MS2 gives spessartine garnet Al2Mn3O12Si3 a ΔE_f of -2.55 eV per atom. Measurements on Al2Mn3O12Si3 (Ia-3d) find a formation enthalpy of -5693.6 kJ/mol, or -2.9505 eV/atom (spessartine, 298 K). rev-vdW-DF2 gives spinel silver tungstate a ΔE_f of -1.31 eV per atom. In experiments on Ag2WO4 (phase not stated), the formation enthalpy is -965.71 kJ/mol.